DFT results

| crystal | method | remark | bond dissociation energy at 0 K [eV] |
|---|---|---|---|
| I atom loss from gaseous SiHBrI2 to form SiHBrI | CCSD(T)//ωB97X-D3(BJ) | not checked against measurements | 2.96 |
| gas-phase dissociation FeCpH(CO)2 → FeCpH(CO) + CO | r2SCAN-D4//ωB97X-D3(BJ) | not checked against measurements | 2.27 |
| gas-phase dissociation Zr(NH2)3(NMe2) → Zr(NH2)2(NMe2) + NH2 | ωB97M-V//ωB97X-D3(BJ) | not checked against measurements | 4.26 |
| gas-phase dissociation MoOCl(NEt2) → MoO(NEt2) + Cl | r2SCAN-D4//ωB97X-D3(BJ) | not checked against measurements; a ground state's spin is unsure | 4.46 |